Calculated properties

[DFT-LDA] ZrSnS4 (Cm, no. 8) (remark: doubtful: it includes the strain energy of another functional's geometry): energy of mixing from SnS2 and ZrS2 in the P63mc structure = 73.11 meV/atom